When VSTe (space group P-6m2) is calculated with HSE06+D3(BJ), the magnetic moment is 0.4 μB/atom.